HSE06 run on orthorhombic ordered YGa2Sc0.5Al0.5N4 [Amm2, No. 38], -3% uniaxial deformation along [001], cell otherwise fixed finished: computed electronic band gap = 2.78 eV
HSE06 run on monoclinic GaBr2 [C2/m, No. 12] finished: computed Eg (direct) = 3.511 eV